{"compound": "amorphous SiO₂ with 4.1×10¹⁴ OH/cm²", "system": "reaction O-H* + MoO2Cl2 → O-MoO2Cl* + HCl at a full inhibitor layer of 1,2,4-triazole (bound by triazole + OH* → C2H2N3* + H2O; 3.4 per nm²), at a gas pressure of 10 Pa, in a 1.45 nm² simulation cell", "method": "transition-state theory on HSE06-D3(BJ)//r²SCAN+rVV10", "remark": "not checked against measurements; one patch of a glass that a learned potential made; the slab has a lower form; with estimated vibrations", "log10 of the rate constant of the reaction from the adsorbed state in s⁻¹ (400 °C)": -7.2}
{"compound": "gas-phase reaction GaH2(OMe) → GaH2 + OMe", "method": "CCSD(T)//PBE0-D3(BJ)", "remark": "not checked against measurements", "bond dissociation enthalpy at 298 K [kJ/mol]": 402.8}
{"compound": "second transition state in the aqueous cleavage of the Mo-O bond of MoO2(OH)-OMoO2OH (a cluster model of MoO3) by HF2⁻ with NH4⁺", "system": "3 further explicit waters, etchant at 1 mol/L, its parts already together, a path on which the metal first binds the new group; at this point: Mo-O breaks and 2 H transfers", "method": "B3LYP-D4/C-PCM", "Mo-O distance (bond to the leaving group) [Å]": 2.739, "magnitude of the imaginary frequency [cm-1]": 780}
{"compound": "α-arsenic triselenide", "system": "N atom occupying a Se lattice site, 4e site, 2-fold As coordination, ⟨d⟩ = 2.41 Å", "method": "HSE06", "remark": "not checked against measurements", "transition level above valence band (+1/-1) [eV]": 0.60, "transition level below conduction band (+1/-1) [eV]": 1.46}
{"compound": "gas-phase dissociative electron attachment e⁻ + iPrCp → C5H4⁻ (SMILES [C]1C=CC=C1) + iPr", "system": "parent molecule: isopropylcyclopentadienyl radical", "method": "B2GP-PLYP-D3(BJ)//ωB97X-D3(BJ)", "remark": "not checked against measurements", "thermochemical threshold energy at 0 K [eV]": 2.54}
{"compound": "alpha-gallium nitride", "system": "Cr atom occupying a Ga lattice site, lowest-energy configuration for each charge state", "method": "HSEsol", "remark": "not checked against measurements", "lowest principal value of the elastic dipole (positive if it expands the crystal) (charge 0) [eV]": -1.3, "middle principal value of the elastic dipole (positive if it expands the crystal) (charge 0) [eV]": 0.3, "highest principal value of the elastic dipole (positive if it expands the crystal) (charge 0) [eV]": 5.3}
{"compound": "H₂O on the clean WC(0001) surface, W-terminated", "system": "adsorbed without dissociation, 1.14/nm²", "method": "r²SCAN+rVV10", "shortest bond from adsorbate O to surface W [Å]": 2.29, "largest change in O-H bond length on adsorption [Å]": 0.009}
{"compound": "Cu (copper)", "space_group": "#225", "system": "Si impurity on the (100) surface, non-reconstructed (9 1̄ 1) slab, steps ∥ [011], 11.4 Å terraces, 7.6 Å of step per Si atom, E = 0 for Si occupying a first-layer Cu lattice site at the terrace center", "method": "PBEsol", "remark": "not checked against measurements", "site energy (in place of a step-edge Cu atom) [eV]": -0.12, "site energy (in place of a top-layer Cu atom at the step's foot) [eV]": 0.01, "site energy (attached to the step as an adatom, with the extra Cu atom at the bulk's energy) [eV]": 0.26, "site energy (as an adatom on the terrace, with the extra Cu atom at the bulk's energy) [eV]": 0.64}
{"compound": "vanadium on W's site beside O on Se's site in free-standing monolayer 2H-WSe2", "method": "HSE06", "remark": "such sites, shapes and spins missed their lab check", "Bader charge of the V atom (charge -1) [e]": 1.41, "distance from the O atom to its nearest neighbour, V (charge -1) [Å]": 2.00, "Bader charge of the O atom (charge -1) [e]": -1.18}
{"compound": "ScCl₃* + H* → ScCl₂* + HCl* step on the (111) surface of Al₃Sc with mixed Al/Sc termination", "method": "r²SCAN+rVV10//rev-vdW-DF2", "remark": "this method puts whole depositions too far uphill", "reaction energy (each species adsorbed separately) [eV]": 2.58}
{"compound": "O interstitial in an amorphous Ga-Zn mixed oxide (Ga:Zn = 5:1 by moles of metal)", "system": "peroxide dumbbell when relaxed at charge 0, O–Ga bonds of 1.94/2.03 Å at one end and 1.91/2.08 Å at the other, ε_F at CBM, vs. ½O₂", "method": "HISS", "remark": "a learned potential made the glass; not checked against measurements, and a related check on crystals missed; a single hole may be bound too weakly; one site in one model; a lower form of another sort isn't counted", "formation energy (charge -1) [eV]": -0.51}
{"compound": "N adatom on free-standing monolayer InSe", "method": "r²SCAN+rVV10", "most stable charge with Fermi level in mid gap [e]": 0.00}
{"compound": "NiAl (nickel monoaluminide)", "space_group": "#221", "system": "Ta diffusion by exchange with a vacancy, substitutional on the Al site, paired with V_Al", "method": "optB86b-vdW on r²SCAN geometries", "remark": "the same calculation in r2SCAN missed its lab check; an upper bound", "activation energy of diffusion at a fixed vacancy concentration [eV]": 1.64}
{"compound": "Al (aluminum)", "space_group": "#225", "system": "Cd replacing Al at the peak of the γ-surface path for a 1/6[112̄] displacement on (111)", "method": "r2SCAN", "distance from Cd to its nearest atom (on the site nearest the fault plane) [Å]": 2.84, "distance from Cd to its nearest atom (far from the fault) [Å]": 2.87, "relaxation volume (far from the fault) [Å³]": 7.0}
{"compound": "isolated neutral S–Cd atom pair", "system": "head-on impact, CM-frame energies, lowest electronic state obtained", "method": "scalar-relativistic CCSD(T)", "remark": "not checked against measurements", "distance of closest approach (at 1000 eV) [Å]": 0.562, "distance of closest approach (at 3000 eV) [Å]": 0.3821}
{"compound": "beta-gallium oxide", "system": "Te atom occupying an O lattice site, O sublattice position coordinated by 3 Ga atoms, mean separation 1.91 Å, total spin magnetization 1 μB (charge state +1), 0 μB (charge state 0)", "method": "r2SCAN", "remark": "one charge is never the lowest (negative U); the host also self-traps holes; such barriers missed their lab check, and real ones can be far lower", "classical capture barrier from the configuration-coordinate curves (hole capture at charge 0) [eV]": 0.09, "Marcus capture barrier (hole capture at charge 0) [eV]": 0.05}
{"compound": "gas-phase dissociative ionization e⁻ + SiMe(OMe)3 → Si(OMe)3⁺ + CH3 + 2 e⁻", "method": "ωB97M-V//ωB97X-D3(BJ)", "remark": "not checked against measurements", "thermochemical threshold energy at 0 K [eV]": 10.19}
{"compound": "SiCl₄ on rutile TiO₂(110) with a chlorinated surface of 2.6 terminal and 2.6 bridging Cl per nm²", "system": "adsorbed without dissociation, 0.87/nm²", "method": "HSE06-D3//r²SCAN+rVV10", "remark": "not checked against measurements; depends on the slab's thickness", "adsorption energy (negative if bound) [eV]": -0.74}
{"compound": "amorphous In-Ga-Zn-O (In:Ga:Zn = 1:1:4)", "system": "O atom (bonded to 1 In, 1 Ga and 2 Zn; to 1 In, 1 Ga and 1 Zn without the defect; 2.77 Å from the defect) at an O vacancy holding two H (charge +2; as one H on metal and a hydroxyl; the missing O was bonded to 1 In and 3 Zn; nearest metals Zn at 1.9 Å, Zn at 2.0 Å, Zn at 2.4 Å, In at 2.6 Å and Ga at 3.1 Å)", "method": "r2SCAN", "remark": "not checked against measurements; a learned potential made the glass; without the cell's charged background, about 0.2 eV higher per unit of positive charge; with the core hole its sign may differ", "initial-state O 1s binding-energy shift (relative to its element's mean in the defect-free film) [eV]": 0.84, "initial-state O 1s binding-energy shift (relative to the same atom without the defect) [eV]": 0.87}
{"compound": "oxygen vacancy (V_O) in amorphous InGaZnO₄ quenched at 3 K/ps", "system": "N = 168 atoms, sample 8", "method": "HISS", "remark": "a learned potential made the glass; not checked against measurements; corrected for the glass's own relaxation", "transition level below conduction band (+2/0, between each charge's most stable site) [eV]": 0.08}
{"compound": "Si(100)-2×1:H, with a single H on every dimer atom", "system": "reaction MoOF4 → MoOF3* + F* (opening one of the surface's Si-Si bonds), supercell area of 1.18 nm²", "method": "r²SCAN+rVV10", "length of the new Mo-Si bond in the product [Å]": 2.60, "length of the new F-Si bond in the product [Å]": 1.62}
{"compound": "otherwise H-covered Ge(110)", "system": "band of the antisymmetric Si-H stretch of SiH3 bonded to Ge (2 modes per cell) at the reacting site after the step SiH4(g) → SiH3* + H* (at two bonded surface atoms (bare Ge and bare Ge)), 1.4 nm² cell", "method": "r²SCAN+rVV10", "remark": "the product may have lower forms", "harmonic wavenumber (intensity-weighted mean) [cm-1]": 2224, "anharmonic wavenumber (Morse estimate) [cm-1]": 2147, "harmonic wavenumber with D in place of H [cm-1]": 1606}
{"compound": "gaseous Ni(dmap)2", "system": "dmap: 1-dimethylamino-2-propoxide", "method": "PBE0-D3(BJ)", "remark": "a ground state's spin is unsure", "dipole moment [D]": 0.37, "HOMO energy [eV]": -5.26, "theoretical HOMO-LUMO gap [eV]": 5.01, "zero-point energy [kJ/mol]": 911.9, "standard entropy at 298 K [J/(mol K)]": 545}
{"compound": "C", "space_group": "Fd-3m", "system": "interstitial Ti, neutral", "method": "HSE06 (partly with r²SCAN force constants) + T-matrix and Boltzmann transport", "remark": "the same calculation in r2SCAN missed its lab check; from a small supercell, whose images affect the defect strongly", "threshold defect concentration (lowering the lattice thermal conductivity at 300 K by 10%) [cm⁻³]": 1e+18, "threshold defect concentration (lowering the lattice thermal conductivity at 300 K by 50%) [cm⁻³]": 1.4e+19}
{"compound": "reactant complex of the gas-phase abstraction Ru(C2H5)Cp(CO)2 + NH2 → Ru(CH3CH)Cp(CO)2 + NH3", "system": "doublet state", "method": "ωB97X-D3(BJ)", "entropy at 298 K and 1 bar relative to the separated reactants [J/(mol K)]": -112.0, "total Hirshfeld charge on the first reactant's atoms [e]": -0.01, "net spin population on the first reactant's atoms": 0.03}
{"compound": "the gas-phase dissociative ionization e⁻ + TaBr5 → TaBr4⁺ + Br + 2 e⁻", "method": "ωB97M-V//ωB97X-D3(BJ)", "remark": "not checked against measurements", "thermochemical threshold energy at 0 K [eV]": 9.68}
{"compound": "Mo(110) (clean surface)", "system": "reaction Ru(EtCp)2 → C14H17Ru* + H* (by C-H scission; Ru(EtCp)2 = bis(ethylcyclopentadienyl)ruthenium), supercell area of 1.12 nm²", "method": "r²SCAN+rVV10", "remark": "this method missed its lab check on barriers; crowded by its periodic images; the adsorbed molecule has a nearly broken bond", "activation barrier (from the adsorbed state) [eV]": 0.31}
{"compound": "the reaction CCHCHCCHC* → CCHCHC* + CHC* on Si-terminated C54-TiSi2(111)", "method": "r²SCAN+rVV10//rev-vdW-DF2", "remark": "not checked against measurements; the surface itself rearranges", "reaction energy (each species adsorbed separately) [eV]": 0.81}
{"compound": "gas-phase reaction NbF5 + SiH4 → NbHF4 + SiH3F", "method": "ωB97M-V//PBE0-D3(BJ)", "remark": "not checked against measurements", "reaction enthalpy at 298 K [kJ/mol]": 41.4, "Gibbs energy of reaction at 298 K and 1 bar [kJ/mol]": 34, "Gibbs energy of reaction at 500 K and 1 bar [kJ/mol]": 29, "Gibbs energy of reaction at 700 K and 1 bar [kJ/mol]": 25}
{"compound": "a 3-atom Ni cluster on TiN(111), with a full layer of NH in the places of the next N", "system": "unreacted with the surface", "method": "r²SCAN+rVV10", "remark": "this method missed its lab check; an idealized termination", "energy of the heaped or upright form less the flat-lying form [eV]": 1.58}
{"compound": "single interstitial Cu atom in a-TiO₂", "system": "average of the lowest-energy sites of the cells", "method": "r2SCAN", "remark": "not checked against measurements; a learned potential made the glass", "transition level above valence band (+2/+1) [eV]": 1.86}
{"compound": "the reaction CHCHCHCCHCHO* + O* → CHCHCHCCHCO* + OH* on Ir(111)", "method": "r²SCAN+rVV10//rev-vdW-DF2", "remark": "the same calculation in rev-vdW-DF2 missed its lab check", "activation barrier from the separately adsorbed reactants [eV]": 1.75}